Calculated properties

compound	symmetry	method	result	experiment
sodium manganese antimonide (NaMnSb)	Cmcm	r²SCAN+rVV10	crystallographic density D_x 4.63 g/cc; crystal binding energy relative to isolated atoms 2.89 eV/atom	NaMnSb (Cu2Sb type, P4/nmm): density 4.39 g/cm³ (measured density)
thallium vanadium oxide (Tl3V5O14)	P31m	GGA-PBEsol	crystallographic density D_x 5.09 g/cc	-
lithium barium zinc arsenide (LiBaZn3As3)	R3m	r²SCAN+rVV10	crystallographic density D_x 5.52 g/cc; formation energy with respect to competing phases 45 meV atom⁻¹; crystal binding energy relative to isolated atoms 2.97 eV/atom	-
MoTcTe2	P-6	r²SCAN+rVV10	crystallographic density D_x 7.02 g/cc; formation energy with respect to competing phases 58 meV atom⁻¹; crystal binding energy relative to isolated atoms 4.68 eV/atom; N(E_F) 0.27 per eV per atom	-
AsGaO5Zn	C2/c	r²SCAN	crystallographic density D_x 5.06 g/cc; formation energy with respect to competing phases 33 meV atom⁻¹; crystal binding energy relative to isolated atoms 4.32 eV/atom	-
calcium copper arsenide (CaCuAs)	P63/mmc	r²SCAN+rVV10	crystallographic density D_x 5.05 g/cc; formation energy with respect to competing phases -86 meV atom⁻¹; crystal binding energy relative to isolated atoms 4.08 eV/atom	-
CuH	Fm-3m	r²SCAN	crystallographic density D_x 7.51 g/cc; formation energy with respect to competing phases 254 meV atom⁻¹; crystal binding energy relative to isolated atoms 2.86 eV/atom; N(E_F) 0.01 per eV per atom	CuH (wurtzite, P63mc): density 6.39 g/cm³
magnesium aluminum telluride (MgAl6Te2)	P-4m2	GGA-PBEsol	crystallographic density D_x 3.67 g/cc; N(E_F) 0.33 per eV per atom	-
CdGaCl5	I-4	r²SCAN+rVV10	crystallographic density D_x 3.48 g/cc; crystal binding energy relative to isolated atoms 2.94 eV/atom	-
LiSn2Se3	Immm	r²SCAN+rVV10	crystallographic density D_x 5.61 g/cc; formation energy with respect to competing phases 25 meV atom⁻¹; crystal binding energy relative to isolated atoms 3.46 eV/atom; N(E_F) 0.35 per eV per atom	-
Rb3AuBi4	P-4m2	GGA-PBE	crystallographic density D_x 6.48 g/cc; formation energy with respect to competing phases 84 meV atom⁻¹; crystal binding energy relative to isolated atoms 2.18 eV/atom; N(E_F) 0.36 per eV per atom	-
GeI2La2	R-3m	r²SCAN+rVV10	crystallographic density D_x 5.35 g/cc; formation energy with respect to competing phases -16 meV atom⁻¹; crystal binding energy relative to isolated atoms 4.58 eV/atom	-